Computed values

At the transition-state theory on HSE06-D3(BJ)//r²SCAN+rVV10 level, the reaction O-H* + SiH2I2 → O-SiH2I* + HI at a full inhibitor layer of (dimethylamino)trimethylsilane (bound by SiMe3(NMe2) + H* → SiC3H9* + C2H7N; 2.8 per nm²), less one molecule per cell, on amorphous SiO2 with 4.1 OH per nm² (1.45 nm² cell, gas at 10 Pa) (remark: not checked against measurements; from a constrained structure, not a true saddle; one patch of a glass that a learned potential made; the slab has a lower form; with estimated vibrations) shows a log10 of the net rate per site in s⁻¹, ignoring competing reactions (250 °C) of -4.0, a log10 of the net rate per site in s⁻¹, ignoring competing reactions (400 °C) of -3.3 and a log10 of the net rate per site in s⁻¹, ignoring competing reactions (550 °C) of -2.9. At the transition-state theory on rev-vdW-DF2//r²SCAN+rVV10 level, tetrakis(dimethylamido)hafnium adsorbed on a full inhibitor layer of aniline (bound by aniline → aniline*; 1.3 per nm²) on bare (111) face of iridium (1.59 nm² of surface per supercell) (remark: not checked against measurements; with estimated vibrations) shows a Arrhenius activation energy of molecular desorption (250 °C) of 0.96 eV, a log10 of the rate constant of molecular desorption in s⁻¹ (150 °C) of 7.6, a log10 of the rate constant of molecular desorption in s⁻¹ (250 °C) of 9.8 and a log10 of the rate constant of molecular desorption in s⁻¹ (350 °C) of 11.3. At the HSE06-D3(BJ)//r²SCAN+rVV10 level, the reaction LaCp3 → La(C5H5)2* + C5H5* (LaCp3 = tris(cyclopentadienyl)lanthanum) on amorphous HfO2 with 6.7 OH per nm² (1.19 nm² cell) (remark: not checked against measurements; one patch of a glass that a learned potential made) shows a reaction energy (from the separated reactants to the adsorbed products, with the surface annealed) of -1.75 eV. At the r²SCAN+rVV10 level, the reaction C2F3O2* + H2O → CF3COOH + OH* at a full inhibitor layer of CF3COOH (bound by CF3COOH → C2O2F3* + ½ H2; 6.1 per nm²) on bare (111) face of copper (1.48 nm² of surface per supercell) (remark: this method missed its lab check on layers' densities and losses; includes a rearrangement of the surface) shows an activation barrier (from the adsorbed state) of 0.77 eV. At the r²SCAN+rVV10 level, H2 adsorbed on amorphous Si3N4 with 4.3 NH2 and 4.3 NH per nm², carrying the product of N-H* + Ru(acac)2(CO)2 → N-Ru(acac)(CO)2* + Hacac (2.33 nm² of surface per supercell) (remark: not checked against measurements; one patch of a glass that a learned potential made; the precursor's own reaction is doubtful; the slab has a lower form) shows a molecular adsorption energy (negative if bound) of -0.47 eV. At the transition-state theory on r²SCAN+rVV10 level, the reaction Ru(EtCp)2 → C14H17Ru* + H* (by C-H scission, on the surface's metal atoms; Ru(EtCp)2 = bis(ethylcyclopentadienyl)ruthenium) at a full inhibitor layer of 1-octanethiol (bound by OctSH → C8H17S* + ½ H2; 5.6 per nm²) on clean TiN (100) facet (10 Pa gas pressure, 1.78 nm² cell) (remark: not checked against measurements; from a constrained structure, not a true saddle; its electronic state is in doubt; with estimated vibrations) shows a Arrhenius activation energy of the reaction from the adsorbed state (250 °C) of 6.87 eV, a log10 of the prefactor of the reaction from the adsorbed state in s⁻¹ (250 °C) of 13.5 and a log10 of the rate constant of the reaction from the adsorbed state in s⁻¹ (250 °C) of -52.7. According to transition-state theory on r²SCAN+rVV10, HfCl4 adsorbed on a full inhibitor layer of benzoic acid (bound by PhCOOH → C7H5O2* + ½ H2; 2.0 per nm²) on bare (110) face of tungsten (10 Pa gas pressure, 1.48 nm² cell) (remark: not checked against measurements; the inhibitors move aside, over an unknown barrier; with estimated vibrations) has a log10 of the equilibrium fractional coverage by the intact molecule, ignoring reactions (250 °C) of -6.8. According to r²SCAN+rVV10, the reaction MoO2Cl2 → MoO2Cl* + Cl* at a full inhibitor layer of 1,3-diisopropylimidazol-2-ylidene (bound by IiPr → C9H15N2* + ½ H2; 2.0 per nm²), less one molecule per cell, on bare Mo(110) (1.54 nm² cell) (remark: not checked against measurements) has a reaction energy (from the separated reactants to the adsorbed products) of -5.32 eV. According to transition-state theory on rev-vdW-DF2//r²SCAN+rVV10, the reaction [C4H9O3Si]H* + RuO4 → [C4H9O3Si]RuO3(OH)* at a full inhibitor layer of butyltrihydroxysilane (bound by Si(nBu)(OH)3 → SiC4H11O3* + ½ H2; 5.1 per nm²), less one molecule per cell, on bare (0001) face of ruthenium (10 Pa gas pressure, 1.57 nm² cell) (remark: not checked against measurements; from a constrained structure, not a true saddle; the reference layer relaxed to a lower form; the top may be a constrained point on the way into the layer; with estimated vibrations) has a log10 of the reaction probability per collision (250 °C) of 0.0. At the transition-state theory on rev-vdW-DF2//r²SCAN+rVV10 level, H2O adsorbed on a full inhibitor layer of 3-hexyne (bound by hexyne → C6H9* + ½ H2; 3.0 per nm²) on bare (111) face of platinum (10 Pa gas pressure, 1.67 nm² cell) (remark: r2SCAN+rVV10 missed its lab check on layers' densities and losses) shows a log10 of the equilibrium fractional coverage by the intact molecule, ignoring reactions (250 °C) of -7.8. According to optB88-vdW//r²SCAN+rVV10, the reaction C5H7O2* + H2 → Hacac + H* at a full inhibitor layer of acetylacetone (enol) (bound by Hacac + OH* → C5H7O2* + H2O; 2.5 per nm²) on disordered RuO2 on Ru(0001) with an OH density of 3.8 nm⁻² (ruthenium native-oxide model) (1.57 nm² of surface per supercell) (remark: r2SCAN+rVV10 missed its lab check on layers' densities and losses; its electronic state is in doubt; one patch of a glass that a learned potential made) has an activation barrier (from the adsorbed state) of 1.34 eV, a transition-state energy (relative to the separated reactants) of 1.20 eV, a reaction energy (from the separated reactants to the adsorbed products) of 0.34 eV, a reaction energy (from the separated reactants to the separated products) of 1.92 eV, a reaction energy (from the separated reactants to the separated products, with the surface annealed) of 1.35 eV and a desorption energy of the gaseous product of 1.58 eV. At the transition-state theory on HSE06-D3(BJ)//r²SCAN+rVV10 level, the reaction Mo(C6H6)(C6H6·H)* + H2 → MoH(C6H6)(C6H6·H)* + H* (with that H on an atom that held the fragment) on amorphous Ta2O5 with 4.7 OH per nm², carrying the product of O-H* + Mo(C6H6)2 → O-Mo(C6H6)(C6H6·H)* (1.27 nm² cell, gas at 10 Pa) (remark: not checked against measurements; a by-product's leaving isn't counted; a lower path may exist; a product has no bond to the surface, and might desorb; its electronic state is in doubt; one patch of a glass that a learned potential made; other bonds change too; the product can fall back, so it assumes a further step that takes 1 s; the slab has a lower form; with estimated vibrations) shows a log10 of the net rate per site in s⁻¹, ignoring competing reactions (150 °C) of -11.4, a log10 of the net rate per site in s⁻¹, ignoring competing reactions (250 °C) of -9.3, a log10 of the net rate per site in s⁻¹, ignoring competing reactions (350 °C) of -9.4 and a log10 of the net rate per site in s⁻¹, ignoring competing reactions (450 °C) of -9.5.